Crystal & Symmetry & Functional & Remark & Formation enthalpy [eV/atom] \\
\hline
trigonal CdSeTeZn & P3m1, no. 156 & r2SCAN & - & -0.67 \\
tetragonal CaHf$_2$MgP$_4$ & P4/mmm, no. 123 & MACE-MPA-0 (machine-learned potential) & - & -0.95 \\
HfSnS4 & I212121 & LDA & doubtful: it includes the strain energy of another functional's geometry & -0.93 \\
orthorhombic AlGa$_2$In$_3$Sb$_6$ & C222, no. 21 & PBE+D3 & doubtful: it includes the strain energy of another functional's geometry & -0.13 \\
rhombohedral Cr$_3$Nb$_3$Si$_2$ & R32, no. 155 & MACE-MPA-0 (machine-learned potential) & - & -0.29 \\
monoclinic O$_6$Pb$_2$Sn & C2/m, no. 12 & SevenNet-0 (machine-learned potential) & - & -1.04 \\
CdV2Se4 & Fd-3m & WC & doubtful: it includes the strain energy of another functional's geometry & -0.61 \\
hexagonal GaPt$_2$ & P$\bar{6}$2m, no. 189 & PET-OMat-S (machine-learned potential) & - & -0.46 \\